Calculated properties

r2SCAN gives La₃O₄Br in P4/mmm a density of 5.795 g cm⁻³, an average nearest-neighbour interatomic distance of 2.498 Å, a length of lattice vector a of 4.106 Å, a c of 9.526 Å and an avg. NN distance at the Br site (20 neighbors) of 3.838 Å.
vdW-DF3-opt1 predicts that RbScTeSe in P1 (remark: doubtful: it includes the strain energy of another functional's geometry) has a formation energy per atom of -1.50 eV/atom.